First-principles data

Task: estimate the HSE06+SOC result for ordered GeTe0.25Se0.75 (R3m).
Answer: Seebeck coefficient along a at zero doping and T = 300 K 45 μV K⁻¹, Seebeck coefficient along a at zero doping and T = 600 K 50 μV K⁻¹, Seebeck coefficient along a at zero doping and T = 900 K 52 μV K⁻¹, intrinsic c-axis thermopower at room temperature -227 μV K⁻¹, intrinsic c-axis thermopower at 600 K -170 μV K⁻¹ and intrinsic c-axis thermopower at 900 K -139 μV K⁻¹

Q: What does r2SCAN+SOC give for electrons as charge carriers in CdIn2SiAs4 (I-42m) (remark: The undoped crystal's own electrons and holes change the coefficient by 10 μV/K or more up to 10¹⁸ per cm³ at 900 K, and the second set's often at heavier doping and lower temperature too. Those values hang on the gap, and on giving electrons and holes the same relaxation time. r2SCAN usually makes a gap too narrow. HSE06 gives these bands a gap of 0.94 eV)?
A: The maximum S²σ/τ at room temperature is 0.84 ×10¹⁰ W/(m K² s), the maximum S²σ/τ at 600 K is 2.3 ×10¹⁰ W/(m K² s) and the maximum S²σ/τ at 900 K is 5.0 ×10¹⁰ W/(m K² s).

Task: estimate the r2SCAN meta-GGA result for C11b Zr2Pd.
Answer: relative increase in electrical resistivity with temperature at room temperature 0.35 % per K, ρ(77 K) 3.9 μΩ cm, electrical resistivity ρ at room temperature of a 8 nm wire oriented along the most favourable of the three axes 36 μΩ cm, current-weighted average electron MFP ⟨ℓ⟩ at room temperature 7.5 nm, Drude lifetime τD at room temperature 11 fs and electron thermal conductivity ke at room temperature (WF law) 35 W m-1 K-1

Q: What does r2SCAN+SOC give for the strontium magnesium chromium nitride SrMg2CrN4 (Pmn2_1)?
A: The Seebeck coefficient along a at zero doping and T = 900 K is 198 μV K⁻¹, the Seebeck coefficient Sb of the undoped material at 900 K is 446 μV K⁻¹ and the intrinsic c-axis thermopower at 900 K is 45 μV K⁻¹.

Task: estimate the r2SCAN+U result for Mg2CoF6 (R3) (at 300 K).
Answer: median phonon mean free path for heat conduction 32 nm, median vg of heat-carrying phonons 3.0 km s⁻¹ and median relaxation time of heat-carrying phonons 9.1 ps

Task: estimate the r2SCAN meta-GGA result for YAlO3 (Pmc21) (remark: signs depend on the cell's orientation).
Answer: r33^el -0.25 pm/V, r23^el 0.02 pm/V, r13^el 0.15 pm/V, r51^el 0.16 pm/V and r42^el 0.02 pm/V

Task: estimate the r2SCAN meta-GGA result for intermetallic HfAuGa (P-6m2).
Answer: plasma frequency ωp 2.4 eV, Fermi-surface rms of the electron group velocity 0.34 ×10⁶ m/s, total density of states at EF (spin up + spin down) 0.35 per eV per atom, electron–phonon coupling constant λ 0.33, λtr 0.30 and median phonon energy weighted by α_tr²F(ω)/ω 11 meV

Q: What does r2SCAN meta-GGA give for Sr3GeN3 (R-3)?
A: The volume is 19 A^3/atom.